Calculated properties

Within DFT (r2SCAN), Mg2YPd2 (No. 139) (remark: without LO-TO splitting) is found to have a maximum zone-center phonon frequency (no LO-TO splitting) of 341 cm⁻¹.
Within PET-OMat-S (machine-learned potential), RuCoNiAl3 (P4mm) is found to have an elastic stiffness c44 of 114.1 GPa, a ν (Hill average) of 0.266, a polycrystalline longitudinal elastic wave velocity v_l of 6.688 km/s, a transverse acoustic velocity v_T in polycrystalline form of 3.779 km/s and a Debye temperature derived from elastic moduli of 539.6 K.
TlZnRhI6 (No. 149) was studied in hybrid DFT (HSE06), where its calculated bandgap energy equals 2.00 eV.
SnPb5SiO8 (No. 44) was studied in DFT (r2SCAN), where its ρ equals 7.337 g/cm3, its mean nearest-neighbor separation equals 1.974 Å, its lattice constant a equals 7.409 Å, its lattice constant b equals 7.510 Å, its unit-cell edge length c equals 10.66 Å and its average nearest-neighbor distance around Sn (CN = 2) equals 2.043 Å.